Simulation summary

Compound  Symmetry  Method  Remark  r41 (ionic) [pm/V]  r63 (ionic) [pm/V]
Cu2MoSe4  I-42m  r2SCAN and r2SCAN+rVV10  signs depend on the cell's orientation  0.42  0.56